formula & space group & functional & remark & E$_{mix}$ (ref. ZrMnCoGe and ZrMnCoSi, both F$\bar{4}$3m) [meV/atom] \\
\hline
Zr3Mn3Co3Si2Ge & Imm2 & r2SCAN+rVV10 & doubtful: it includes the strain energy of another functional's geometry & -0.153 \\
Zr$_3$Mn$_3$Co$_3$SiGe$_2$ & Imm2, No. 44 & optB88-vdW & doubtful: it includes the strain energy of another functional's geometry & -0.392 \\